First-principles data

[DFT-r2SCAN] Ca-Au-Zn compound Ca₄AuZn₃ (No. 25), (001) surface: adsorption energy of whole N2 in r2SCAN = -0.59 eV
[DFT-r2SCAN] rock-salt SrO(100): adsorption energy of whole N2 in r2SCAN = -0.10 eV
[DFT-r2SCAN] Sm-Mg-Pt compound SmMgPt (No. 189), (11-20) surface: adsorption energy of whole N2 in r2SCAN = -1.42 eV
[DFT-r2SCAN] strontium bismuth arsenide (Sr₈Bi₅As) (No. 82), (100) surface: adsorption energy of whole N2 in r2SCAN = -0.20 eV